First-principles data

| Formula | System | Method | Remark | Intrinsic activation energy (adsorbed state to transition state) [eV] | Energy of the activated complex with the isolated reactants taken as zero [eV] | Reverse barrier from the adsorbed products [eV] | Overall Ea (max. rise from any state to a later state, incl. desorption) [eV] |
|---|---|---|---|---|---|---|---|
| (101) surface of α-cristobalite SiO₂ with 4.9 Q³ silanols per nm² | reaction O-H* + SnCl4 → O-SnCl3* + HCl (first ligand exchange), calculated in a cell of 1.63 square nanometers | HSE06-D3(BJ)//r2SCAN+rVV10 with a ωB97M-V cluster correction | r2SCAN+rVV10 missed its lab check on barriers | 0.89 | 0.18 | 0.39 | 0.89 |